Calculated properties

Formula; Symmetry; Case; Method; Remark; Average volume per atom [Å³/atom]
orthorhombic BaSrNi2Zn2Ge4; C222, no. 21; -; r²SCAN+rVV10; -; 19
rhombohedral TiPt2Se6; R-3, no. 148; -; r²SCAN+D3(BJ); -; 22
MgZrCo2Ni2; Imm2; 1 + 1 superlattice; EAM (force field); -; 14
rhombohedral Hf2GaC; R3m, no. 160; -; r²SCAN+SOC; -; 16
tetragonal Zn2SeS; P-4m2, no. 115; 1/1 SL; PBEsol; -; 21
Ti2As; I4/mmm; -; PET-OMAD-S (machine-learned potential); -; 16
tetragonal Cu2AlGaTe4; I-4, no. 82; 1/1 SL; PBEsol; -; 27
monoclinic Hf2Zr2CN2; P2, no. 3; 2/2 SL; PET-MAD-S 1.6 (machine-learned potential); -; 14
monoclinic Ni4In3Sn3; P2/m, no. 10; 1/1 SL; PBEsol; -; 18
orthorhombic ReAuGa2; Pmma, no. 51; -; r2SCAN; doubtful: it relaxed to a cell whose proportions differ from the given one's by over 8%; 16
tetragonal MoPd2; I4/mmm, no. 139; -; optB88-vdW; -; 15
tetragonal NiPdAl; P4/nbm, no. 125; 2/2 SL; HSE06; -; 13